Computed values

the aqueous equilibrium [SnF(OH)3(H2O)2] ⇌ [SnF(OH)4(H2O)]⁻ + H⁺ | r2SCAN-D4/SMD//B3LYP-D4 with 12 explicit outer waters (remark: the same calculation in ωB97M-V/SMD missed its lab check; the method's mean absolute error on like measurements is 2.6 log units) | pKa (25 °C) 0.9
wurtzite AlN with 50% Sc on the cation sublattice, (0001) layer biaxially strained by +2%, one quasi-random Al24Sc24N48 structure, one polar domain | r2SCAN+rVV10 | frozen-ion piezoelectric stress coefficient e33 -0.12 C/m² | e33 − e33^(0), with e33^(0) the clamped-ion term 5.14 C/m² | clamped-ion component C33 of the elastic tensor 315 GPa
non-crystalline SiO2 with 1 mol of OH per 6 mol of Si (simulation cell Si36O75H6), one Ar atom, energetically preferred site in one glass model, centered 3.49 Å from the nearest atom of the unperturbed network, closest approach Ar–O at 3.49 Å | r2SCAN on r2SCAN+rVV10 geometries (remark: not checked against measurements; the glass is a bond-switching model) | insertion energy (from the gas phase, negative when bound) -0.09 eV
sapphire (aluminium oxide), Br incorporated on the O sublattice, charge +1, defect conc. 1E20 cm-3, w/o free-carrier scattering | HSE06 (partly with r2SCAN force constants) + T-matrix and Boltzmann transport (remark: the same calculation in r2SCAN missed its lab check on dopants that give free carriers; the defect's scattering is probably a little low) | mean phonon-defect scattering rate at 2 THz (force-constant perturbation only) 0.58 ns⁻¹ | mean phonon-defect scattering rate at 3 THz (force-constant perturbation only) 3.4 ns⁻¹ | mean phonon-defect scattering rate at 4 THz (force-constant perturbation only) 13 ns⁻¹ | mean phonon-defect scattering rate at 6 THz (force-constant perturbation only) 180 ns⁻¹ | mean phonon-defect scattering rate at 8 THz (force-constant perturbation only) 170 ns⁻¹ | mean phonon-defect scattering rate at 12 THz (force-constant perturbation only) 180 ns⁻¹
amorphous In-Zn oxide (In:Zn = 1:1), In atom (bonded to 6 O; 3.81 Å from the defect) at interstitial H (charge -1; as H on metal; nearest metals Zn at 1.7 Å, Zn at 1.8 Å, In at 2.8 Å, Zn at 2.9 Å and Zn at 3.1 Å) | LAK on r2SCAN geometries (remark: such values missed their lab check, which had only other elements; a learned potential made the glass; usually not the lowest form at this charge) | quadrupole coupling constant C_Q of ¹¹⁵In 99 MHz
near-interface oxygen vacancy in a-Al2O3/a-In3GaZn2O8, 5.1 Å into the amorphous Al2O3 from interface 2, total charge +2, reaction: H in the O vacancy + H on a nearby anion → the vacancy + H2 | HSE06 + transition-state theory with a kT/h prefactor (remark: one path at one site in one model; the H2 is bound to the site; an end point may not be fully relaxed; not checked against measurements) | log₁₀ of the forward reaction rate (s⁻¹) including zero-point energy at 125 °C 1.7 | log₁₀ of the forward reaction rate (s⁻¹) including zero-point energy at 400 °C 6.5
Ge(100)-(2×1), with one Cl on each dimer atom, etch step Cl2(g) → Cl (on its neighbour Ge) + Cl (on the site's own Ge), with the surface's Ge-Ge (the named bond) parted (the first reaction of Cl2 near the Ge-Ge back bond of (*Ge)2GeCl2; once the site has reacted with 1 Cl2), 1.28 nm² cell | r2SCAN+rVV10 (remark: includes the strain of a crowded layer) | ZPE correction to E_a (from the adsorbed state) -0.01 eV | difference in zero-point vibrational energy between the transition state and the separated reactants 0.00 eV | ΔZPE_ads (before reaction) 0.01 eV | reaction ZPE change, ΔZPE_rxn (product minus separated reactants) 0.04 eV
silicon dangling bond with two O back-bonds and one Si back-bond near the SiO2/Si(110) interface, 1.4 Å into the amorphous SiO2 from interface 1, total charge 0, reaction: Si• + H2 → Si-H + H | r2SCAN+rVV10 (remark: one path at one site in one model; the released atom ends up bonded, not free; the same calculation in HSE06 missed its lab check) | activation energy of the forward reaction 0.83 eV | reverse barrier 0.76 eV | reaction energy 0.06 eV